DFT results

According to PBE, Pb2HfTiO6 (P4mm) (-1.5% biaxial strain in the (100) plane) has a lowest zone-center optical phonon frequency (negative if imaginary) of 34.30 cm-1, a one-third of the trace of the high-frequency dielectric tensor of 6.402 and a static refractive index n(0) averaged over directions of 2.530. According to PET-MAD-S 1.6 (machine-learned potential), MgZnF4 (Cmmm) (+1.6% uniaxial strain along [010], other dimensions held) has a lowest zone-center optical phonon frequency (negative if imaginary) of 72.33 cm-1. At the GFN1-xTB (tight binding) level, WMoS4 (P-6m2) (+1.5% uniaxial strain along [0001], other dimensions held) (remark: doubtful: it relaxed to a cell whose proportions differ from the given one's by over 8%) shows a lowest zone-center optical phonon frequency (negative if imaginary) of 19.49 cm-1. According to LDA, cubic GaSb ((110) biaxial strain, ε_∥ = +2.4%, ε_⊥ = 0) has a lowest zone-center optical phonon frequency (negative if imaginary) of 210.7 cm-1. According to SevenNet-0 (machine-learned potential), InBiOF5 (C2/m) has a lowest zone-center optical phonon frequency (negative if imaginary) of -78.48 cm-1. According to PET-OMat-S (machine-learned potential), cubic MoNSc₃ (Pm3̄m) has a lowest zone-center optical phonon frequency (negative if imaginary) of 125.8 cm-1. At the SevenNet-l3i5 (machine-learned potential) level, Co2Si (Fm-3m) shows a lowest zone-center optical phonon frequency (negative if imaginary) of 266.0 cm-1. According to rigid-ion Morse (force field), TiSiO4 (Cmmm) has a lowest zone-center optical phonon frequency (negative if imaginary) of 40.25 cm-1. According to PBEsol, tetragonal O₆PbSrZr₂ (I4̄2m) ((001) biaxial strain, ε_∥ = +3%, ε_⊥ = 0) has a lowest zone-center optical phonon frequency (negative if imaginary) of -102.2 cm-1. At the SevenNet-l3i5 (machine-learned potential) level, monoclinic ordered CoNiSi₀.₅Ge₁.₅ (Pm) shows a lowest zone-center optical phonon frequency (negative if imaginary) of 112.3 cm-1. According to PET-OMAD-S (machine-learned potential), hexagonal C₂InNb (P6₃mc) has a lowest zone-center optical phonon frequency (negative if imaginary) of 56.00 cm-1. At the PBEsol level, Cu3Au-type Ni₃Pt shows a lowest zone-center optical phonon frequency (negative if imaginary) of 159.3 cm-1. According to LDA, a two-dimensional structure of BiITe (isotropic in-plane strain of +1.5%) has a lowest zone-center optical phonon frequency (negative if imaginary) of 71.45 cm-1. According to PBE, β-Si3N4 (P63/m) has a lowest zone-center optical phonon frequency (negative if imaginary) of 176.4 cm-1. According to MEAM (force field), alpha-Co (P6₃/mmc) (10 GPa) has a lowest zone-center optical phonon frequency (negative if imaginary) of 164.8 cm-1. At the PBE level, rhombohedral ordered Sc₀.₅Ga₀.₅N (R3̄m) (lattice fixed to that of ScInN₂) shows a lowest zone-center optical phonon frequency (negative if imaginary) of -95.89 cm-1 and a one-third of the trace of the high-frequency dielectric tensor of 10.33. At the PBEsol level, tetragonal BaO₆PbTi₂ (P4mm) shows a lowest zone-center optical phonon frequency (negative if imaginary) of 42.12 cm-1, a one-third of the trace of the high-frequency dielectric tensor of 6.706, a static refractive index n(0) averaged over directions of 2.590 and a refractive index difference n_e − n_o of -0.142. At the PET-OMat-S (machine-learned potential) level, a sheet of GeSb2Te4 shows a lowest zone-center optical phonon frequency (negative if imaginary) of 29.80 cm-1. At the LDA level, trigonal Ge₃S₂Se (P3̄m1) shows a lowest zone-center optical phonon frequency (negative if imaginary) of -70.78 cm-1. At the SevenNet-l3i5 (machine-learned potential) level, orthorhombic O₅Sn₂Zn₃ (Imm2) shows a lowest zone-center optical phonon frequency (negative if imaginary) of 32.96 cm-1. At the SevenNet-0 (machine-learned potential) level, trigonal Co₃Pd₄Sn₄ (P3m1) shows a lowest zone-center optical phonon frequency (negative if imaginary) of 28.90 cm-1. According to PBEsol, tetragonal Al₂CoRu (P4/mmm) (3 GPa) has a lowest zone-center optical phonon frequency (negative if imaginary) of 188.2 cm-1. According to Vashishta (force field), zinc-blende InP (F-43m) (-3% uniaxial strain along [110]) has a lowest zone-center optical phonon frequency (negative if imaginary) of 325.6 cm-1. According to PBE+D3(BJ), InGa3SeS3 (P3m1) has a lowest zone-center optical phonon frequency (negative if imaginary) of 20.86 cm-1.